Computed values

Compound & Symmetry & Functional & Result \\
\hline
Ir$_{2}$YBa$_{3}$O$_{9}$ & No. 164 & r2SCAN & electric field gradient (EFG) V$_{zz}$ at yttrium nuclei -1.22 ×10²¹ V/m²; asymmetry parameter of the electric field gradient at Y 0.00 \\
SnGaO$_{2}$ & No. 166 & r2SCAN & hyperbolic window width 2.34 eV; mean imaginary dielectric constant ε₂ due to interband transitions at wavelengths of 800 to 2500 nm 3.7 \\
KMo2O2Cl7 & C2/c & r²SCAN+U+rVV10 & Cl 3p orbital occupancy per atom 5.4; occupied Cl 3p band center relative to the valence band maximum -2.06 eV \\
AgY$_{3}$GeS$_{7}$ & No. 173 & r2SCAN & electric field gradient (EFG) V$_{zz}$ at silver nuclei 16.8 ×10²¹ V/m²; asymmetry parameter of the electric field gradient at Ag 0.00; electric field gradient (EFG) V$_{zz}$ at yttrium nuclei -4.95 ×10²¹ V/m²; asymmetry parameter of the electric field gradient at Y 0.35; electric field gradient (EFG) V$_{zz}$ at germanium nuclei -2.53 ×10²¹ V/m²; asymmetry parameter of the electric field gradient at Ge 0.00 \\